When a P–Ni defect pair (P_Si–Ni_i) in c-Si is calculated with HSE06, the defect magnetic moment μ in the q = +1 state is 0 μB and the defect magnetic moment μ in the q = 0 state is 1 μB.

When wolframite-type NbScO4 (space group P2/c) is calculated with r2SCAN, the mean atomic volume is 11.6 A^3/atom.

We ran r2SCAN on a (10-10)-oriented surface of intermetallic La3Pd2CuIn3 (space group P-62m) (top layer La, then Pd) and found that its isotropic part of the surface stress tensor (positive for tension) is 0.9 N/m.

When a Zr–vacancy defect pair (Zr_Hf–v_Hf) in ferroelectric orthorhombic HfO2 is calculated with HSE06 (remark: Zr_Hf–v_Hf can rearrange into a lower defect; v_Hf can rearrange into a lower defect), the E_bind for Zr_Hf (q = 0) + v_Hf (q = -2) -> (Zr_Hf-v_Hf) (q = -2) (isolated defects minus complex) is 0.09 eV.

When the (1-11) surface of Zr3(AsO4)4(O2)2 (space group P-1) (ending in O over 2 O (out of 3 O), O (out of 3 O) and As) is calculated with r2SCAN, the O surface-atom displacement along the outward normal, referenced to the slab center is -1.22 Å.

When vanadium on the Ca site in CaAs2O6 (space group P-31m) (in the growth that favours it most) is calculated with r2SCAN with HSE06 band edges (remark: further charges may be stable), the formation energy with the Fermi level at midgap is 1.52 eV.

We ran r2SCAN with HSE06 band edges on Mg on Sc's site in cubic Sc2O3 (space group Ia-3) (site 24d at 0.29 0 0.25, in the growth that favours it most) and found that its defect formation energy at the valence band maximum (q = +1) is 1.04 eV, its defect formation energy at the valence band maximum (q = 0) is 1.75 eV and its defect formation energy at the valence band maximum (q = -1) is 2.82 eV.

We ran r2SCAN on the Ag–vacancy pair moving on the Mo sublattice in bcc Mo (space group Im-3m) and found that its ΔE_m for 3D migration is 1.48 eV, its energy of the highest-lying transition state in which the impurity atom moves is 0.64 eV, its activation energy of diffusion is 4.03 eV, its vacancy formation energy E_f is 3.07 eV and its E_bind of the vacancy-impurity complex (attractive if > 0) is 0.51 eV.

We ran r2SCAN on a (110)-oriented surface of AuCu3-type Pt3Y (top layer half a plane of Pt, then YPt) and found that its Pt surface-atom displacement along the outward normal, referenced to the slab center is -0.23 Å.

When a (100)-oriented surface of zirconium copper germanide (ZrCuGe2) (space group P4/nmm) (top layer ZrCuGe2, then ZrCuGe2) is calculated with r2SCAN, the E_surf is 1.76 J/m2.

When Ge vacancy in Li2SrGeS4 (space group I-42m) (in the growth that favours it most) is calculated with r2SCAN with HSE06 band edges (remark: further charges may be stable), the defect formation energy at the valence band maximum (q = -4) is 11.45 eV.

When a (010)-oriented surface of MgLaB3O7 (space group Cmme) (top layer half a plane of LaO, then BO, from the bulk band edges) is calculated with r2SCAN, the electron affinity χ is 0.25 eV.

We ran r2SCAN with HSE06 band edges on Mo on Ti's site in Pb2ZrTiO6 (space group R3m) and found that its zero-phonon line (ZPL) for hole capture at q = +1 is 2.36 eV, its lattice reorganization energy λ (h⁺ capture, initial q = +1) is 0.90 eV, its ⟨ħω⟩ (h⁺ capture, initial q = +1) is 78 meV, its classical barrier for nonradiative hole capture in charge state +1 is 0.59 eV, its free-to-bound emission peak (radiative hole capture, initial q = +1) is 1.46 eV and its free-to-bound emission linewidth at 300 K (hole capture in charge state +1) is 0.65 eV.

When N on Si's site in SrSi7N10 (space group Pc) (site 2a at 0.65 0.38 0.28) is calculated with r2SCAN with HSE06 band edges (remark: further charges may be stable), the ε(3-/2-) − E_v is 3.76 eV and the E_c − ε(3-/2-) is 1.56 eV.

We ran r2SCAN on a self-trapped electron in Ge2SiO6 (space group C2/c) and found that its polaron binding energy is 0.04 eV, its level depth from the CBM (E_CBM − E) is 2.36 eV, its distortion energy E_dist is 2.32 eV and its barrier height for site-to-site hopping is 0.04 eV.

When a missing O atom in Au2Se4O11 (space group C2/c) (site 8f at 0.13 0.05 0.75) is calculated with HSE06 (remark: further charges may be stable), the ε(1+/2+) − E_v is 1.26 eV, the E_c − ε(1+/2+) is 1.72 eV, the ε(0/1+) − E_v is 1.71 eV and the E_c − ε(0/1+) is 1.27 eV.